Calculated properties

DFT-PBE run on Ag2Li(0001) in P-3m1, 6.8 Å film finished: mean distance to the nearest neighbour = 2.733 Å, distance between the film's outermost nuclei = 4.294 Å, shortest distance between two atoms = 2.733 Å